1. Cu9Al3Ge (P6_3/m): r²SCAN volume 12.4 Å³/atom
2. Mg3As2I12 (P622), (0001) slab: r²SCAN surface energy 0.01 J/m2
3. Ag2MgGeTe4 (I-42m), temperature: 300: r²SCAN lattice thermal conductivity in its best direction at 300 K by the Boltzmann equation in r2SCAN 1.23 W/(m K), mean lattice thermal conductivity with one isotope of each element at 300 K by the Boltzmann equation in r2SCAN 1.12 W/(m K), share of the heat-carrying phonons' scattering that is by four-phonon collisions at 300 K by the Boltzmann equation in r2SCAN 26.4 %, free path beyond which half of the heat is carried at 300 K by the Boltzmann equation in r2SCAN 26.7 nm, lattice thermal conductivity along a at 300 K by the Boltzmann equation in r2SCAN 1.23 W/(m K), lattice thermal conductivity along b at 300 K by the Boltzmann equation in r2SCAN 1.23 W/(m K)
4. Zn4TeSe3 (P-43m), (210) surface: r2SCAN+rVV10 surface energy 0.78 J/m2
5. HgSiO3 (P6_3/m): r2SCAN0 magnetic moment 0.00 μB/atom
6. Y2Rh (I4/mmm): r²SCAN (remark: the magnetic order is undecided) largest atomic moment 0.09 μB, magnetisation 0.03 T, size of the spin polarisation at Fermi level 6 %, lead of parallel spins over the best other order 2 meV per magnetic atom
7. AgMg2ScS4 (Cmmm): r2SCAN+rVV10 magnetic moment 0.00 μB/atom
8. AgCdSCl (P4/mmm), (1 0 0) slab: r²SCAN surface energy 0.69 J/m2